{"compound": "Fe2Mn5", "space_group": "C2/c", "method": "r²SCAN", "bulk modulus [GPa]": 92}